- gaseous TaBr5⁻, doublet, anion of: tantalum pentabromide: ωB97X-D3(BJ) shortest Ta-Br distance (center to ligand) 2.464 Å, longest Ta-Br distance (center to ligand) 2.543 Å, smallest Br-Ta-Br angle 90 degrees, largest Br-Ta-Br angle 179 degrees